Calculated properties

Q: What does r²SCAN give for the (110) surface of Ti5Rh (space group Cmcm)?
A: The surface energy is 1.96 J/m².

Task: estimate the r²SCAN+rVV10 result for the (110) surface of NaGaTe2 (space group I4/mcm) (remark: may be polar).
Answer: surface energy 0.71 J/m²

Task: estimate the GGA-PBEsol result for the (110) face of Co2 Mn1 Sn1 (space group Fm-3m).
Answer: surface energy 2.02 J/m²

Task: estimate the r²SCAN result for the (11-20) face of Ca1 Ni3 Zn2 (space group P6/mmm) (spin polarisation off).
Answer: surface energy 1.48 J/m²

Task: estimate the r²SCAN result for the (10-12) face of Ni1 P2 Th2 (space group P63/mmc) (spin polarisation off).
Answer: surface energy 1.48 J/m²

Task: estimate the r²SCAN result for the (001) face of In1 Pd4 Si1 (space group Pmc21).
Answer: surface energy 1.36 J/m²

Task: estimate the r²SCAN result for the (151) face of B6 Ta5 (space group Cmmm).
Answer: surface energy 3.19 J/m²

Task: estimate the r²SCAN result for the (11-22) face of Co6 Ge6 Zr1 (space group P6/mmm) (spin polarisation off).
Answer: surface energy 1.69 J/m²

Task: estimate the r²SCAN+rVV10 result for the (011) face of thallium(III) sulfide (Tl2S3) (space group Cmc21).
Answer: surface energy 0.32 J/m²

Task: estimate the r²SCAN result for the (013) face of B2 Co1 Ta2 (space group Immm).
Answer: surface energy 3.48 J/m²

Q: What does r²SCAN give for the (311) face of Mn1 Ni4 (space group Cmmm)?
A: The surface energy is 2.36 J/m².

Task: estimate the r²SCAN+U result for the (012) face of Cr8 O21 (space group P-1).
Answer: surface energy 0.23 J/m²